First-principles data

* cubic Si (100) with a trigonal Sm2O2S (01-11) overlayer: r2SCAN+rVV10 with HSE06 band edges (remark: 4f levels left out) ΔE_v (film relative to the substrate) -2.37 eV, ΔE_c (film relative to the substrate) 0.443 eV
* PtSeS/BiTeCl van der Waals heterostructure: r2SCAN+rVV10 binding energy per unit area 11.0 meV/Å², interlayer distance 3.28 Å, interfacial dipole shift 0.0532 eV
* trigonal Pr2O3 (0001)/cubic Ge (111) junction: r2SCAN+rVV10 work of interfacial separation 0.524 J/m², minimum interfacial distance 1.90 Å, interface dipole (ID) -2.63 eV
* sillenite-type Bi12SiO20 (110) with a cubic NaCl (100) overlayer: r2SCAN+rVV10 with HSE06 band edges ΔE_v (film relative to the substrate) -0.909 eV, ΔE_c (film relative to the substrate) 2.41 eV
* Pbcm CaNb2O4(100) on Fm-3m NaBr(100): r2SCAN+rVV10 work of interfacial separation 0.327 J/m², minimum interfacial distance 2.45 Å, interface dipole (ID) 1.29 eV
* cubic PbSe (100)/orthorhombic PdP2O6 (010) junction, lattice match 2: r2SCAN+rVV10 minimum interfacial distance 2.46 Å
* C2/c Y2SiO5(11-1) on Pnma SrCaGe(001): r2SCAN+rVV10 work of interfacial separation 1.28 J/m², minimum interfacial distance 2.19 Å, interface dipole (ID) -0.991 eV
* monolayer InSe/VSe2: r2SCAN+rVV10 with HSE06 band edges (remark: this method failed a lab check: a barrier's change between two contacts, against spectra) φ_Bn 1.05 eV, φ_Bp 1.36 eV
* tetragonal BaTiO3 (210) with a cubic Mg2Ge (111) overlayer: r2SCAN+rVV10 with HSE06 band edges ΔE_v (film relative to the substrate) 3.26 eV, ΔE_c (film relative to the substrate) 0.394 eV
* P-421c Pd4Se(110) on Im-3m W(110): r2SCAN+rVV10 work of interfacial separation 5.25 J/m², minimum interfacial distance 2.63 Å, Φ(film) − Φ(substrate) -0.206 eV
* fcc Cu (111)/hexagonal PrBr3 (10-10) junction: r2SCAN+rVV10 minimum interfacial distance 2.62 Å, interface dipole (ID) 0.692 eV
* Fm-3m DyH2(110) on Pm-3m RuAl(110), fit 2: r2SCAN+rVV10 work of interfacial separation 2.44 J/m², minimum interfacial distance 1.80 Å, Φ(film) − Φ(substrate) -3.04 eV
* CF/PbBi2Te4 van der Waals heterostructure: r2SCAN+rVV10 binding energy per unit area 11.9 meV/Å², interlayer distance 3.30 Å
* LaSi2 on AlP(110): r2SCAN interfacial energy γ 0.474 J/m²
* orthorhombic ZnSb (100)/cubic Si (110) junction, lattice match 2: r2SCAN+rVV10 work of interfacial separation 1.59 J/m², minimum interfacial distance 2.32 Å, interface dipole (ID) -0.447 eV
* Fe2P-type Pd2Si (10-10)/tetragonal BaSe3 (100) junction: r2SCAN+rVV10 minimum interfacial distance 2.24 Å, interface dipole (ID) -0.479 eV
* L12 Ni3Si: r2SCAN cell volume per atom 10 Å3/atom
* trigonal MgAl2C2 (0001) with a trigonal GeO2 (10-10) overlayer: r2SCAN+rVV10 with HSE06 band edges ΔE_v (film relative to the substrate) -3.87 eV, ΔE_c (film relative to the substrate) -0.962 eV
* I-42d AgAlTe2(110) on P4/nmm LaCuOS(101): r2SCAN+rVV10 work of interfacial separation 0.754 J/m², minimum interfacial distance 1.75 Å, interface dipole (ID) 0.885 eV
* Y3ScO6 (R-3): r2SCAN formation energy per atom -3.9 eV/atom
* WSSe/SnS2 van der Waals heterostructure: r2SCAN+rVV10 binding energy per unit area 15.0 meV/Å², interlayer distance 3.50 Å, interfacial dipole shift -0.0557 eV
* Fm-3m Li2Te(110) on I-42d CuGaSe2(110): r2SCAN+rVV10 work of interfacial separation 0.365 J/m², minimum interfacial distance 2.70 Å, interface dipole (ID) -0.717 eV
* rhombohedral KNdTe2 (10-14) with a corundum-type Cr2O3 (10-11) overlayer: r2SCAN+rVV10 with HSE06 band edges (remark: 4f levels left out) ΔE_v (film relative to the substrate) -2.18 eV, ΔE_c (film relative to the substrate) 0.774 eV
* baddeleyite-type HfO2 (001)–Co (0001) interface: r2SCAN+rVV10 with HSE06 band edges φ_Bn 1.85 eV